Computed values

PBEsol predicts that Cr₂Ir₆MoZn₃ [Cmmm] has a formation enthalpy of -0.24 eV atom⁻¹.

PBEsol gives Co₃Fe₆Ge₂Si [C2/m] (remark: doubtful: it relaxed to a cell whose proportions differ from the given one's by over 8%) a formation enthalpy of -0.20 eV atom⁻¹.

r2SCAN predicts that Al7P6Sb [R3m] has a formation enthalpy of -0.64 eV atom⁻¹.

r2SCAN predicts that AlCu₂InSe₃Te [P1] has a formation enthalpy of -0.57 eV atom⁻¹.